Calculated properties

gaseous NbF2Cl2, name: dichlorodifluoroniobium | binary-encounter-Bethe (BEB) theory on G0W0 levels//ωB97X-D3(BJ) (remark: not checked against measurements) | total electron-impact ionization cross section at 10 eV 0.106 Å² | total electron-impact ionization cross section at 12 eV 0.247 Å² | total electron-impact ionization cross section at 15 eV 1.42 Å² | total electron-impact ionization cross section at 20 eV 4.31 Å² | total electron-impact ionization cross section at 30 eV 8.48 Å² | total electron-impact ionization cross section at 50 eV 12.0 Å²